DFT results

formula  symmetry  case  functional  result  experimental value
YFe2C2  I4/mmm  -  PBEsol  wavenumber of the lowest-lying optical phonon at the Brillouin zone centre (negative if imaginary) 128.1 cm^-1  -
Mg<sub>2</sub>ScPd<sub>3</sub>  P4/mmm  -  r2SCAN  wavenumber of the lowest-lying optical phonon at the Brillouin zone centre (negative if imaginary) 87.39 cm^-1  -
Sc<sub>2</sub>YAlN<sub>4</sub>  P4mm  -  PET-OMat-S (machine-learned potential)  wavenumber of the lowest-lying optical phonon at the Brillouin zone centre (negative if imaginary) -212.2 cm^-1  -
lithium tantalate (LiTaO<sub>3</sub>)  P4/mbm  -  PBEsol  wavenumber of the lowest-lying optical phonon at the Brillouin zone centre (negative if imaginary) -194.6 cm^-1; average ε<sub>∞</sub> 5.463; direction-averaged n(0) 2.337; signed birefringence (n<sub>ε</sub> − n<sub>ω</sub>) 0.001  LiTaO3 (R3c): electronic permittivity 4.73 (single crystal, at 500 nm, in the basal plane, square of index near 500 nm, not long-wavelength limit), refractive index 2.18, size of the birefringence 0.002 (stoichiometric, negative sign)
CoRh  P4/nmm  -  LDA  wavenumber of the lowest-lying optical phonon at the Brillouin zone centre (negative if imaginary) 153.8 cm^-1  -
carbon dioxide (CO<sub>2</sub>)  P4<sub>2</sub>/mnm  under 6 GPa  rVV10  wavenumber of the lowest-lying optical phonon at the Brillouin zone centre (negative if imaginary) 158.7 cm^-1  -
CuAg2Sn4  C2/m  -  HSE06  wavenumber of the lowest-lying optical phonon at the Brillouin zone centre (negative if imaginary) 51.41 cm^-1  -
C<sub>10</sub>H<sub>2</sub>F<sub>2</sub>O<sub>2</sub>S<sub>2</sub>  C2/c  -  SevenNet-0+D3(BJ) (machine-learned potential)  wavenumber of the lowest-lying optical phonon at the Brillouin zone centre (negative if imaginary) 21.98 cm^-1  -
PbSi<sub>4</sub>  Imm2  -  PET-OMAD-S (machine-learned potential)  wavenumber of the lowest-lying optical phonon at the Brillouin zone centre (negative if imaginary) 42.47 cm^-1  -
Sc<sub>8</sub>AsP<sub>3</sub>S<sub>4</sub>  R-3m  -  PBEsol  wavenumber of the lowest-lying optical phonon at the Brillouin zone centre (negative if imaginary) 125.9 cm^-1  -
PtAg<sub>15</sub>  P-6m2  -  EAM (force field)  wavenumber of the lowest-lying optical phonon at the Brillouin zone centre (negative if imaginary) 43.79 cm^-1  -
LuLi<sub>6</sub>Se<sub>8</sub>  Fm-3m  -  PET-OMat-S (machine-learned potential)  wavenumber of the lowest-lying optical phonon at the Brillouin zone centre (negative if imaginary) -112.1 cm^-1  -
AgNi<sub>3</sub>Sn<sub>3</sub>  Cm  -  PET-OMat-S (machine-learned potential)  wavenumber of the lowest-lying optical phonon at the Brillouin zone centre (negative if imaginary) 77.65 cm^-1  -
SiZr<sub>3</sub>O<sub>8</sub>  P-4m2  -  PBEsol  wavenumber of the lowest-lying optical phonon at the Brillouin zone centre (negative if imaginary) -249.7 cm^-1; average ε<sub>∞</sub> 5.548; direction-averaged n(0) 2.356  -
VTaGe  I4/mmm  -  PET-OMat-S (machine-learned potential)  wavenumber of the lowest-lying optical phonon at the Brillouin zone centre (negative if imaginary) 91.05 cm^-1  -
Sr<sub>2</sub>Ru<sub>4</sub>CuSb<sub>3</sub>  P-4m2  -  SevenNet-l3i5 (machine-learned potential)  wavenumber of the lowest-lying optical phonon at the Brillouin zone centre (negative if imaginary) -25.95 cm^-1  -